Computed values

Within rev-vdW-DF2, N2H4 adsorbed on Ru(10-11) is found to have a smallest bond length between N of the adsorbate and Ru of the surface of 2.20 Å, a length of the N–H bond in the adsorbed state of 1.03 Å and a N–N bond length in the adsorbate of 1.46 Å.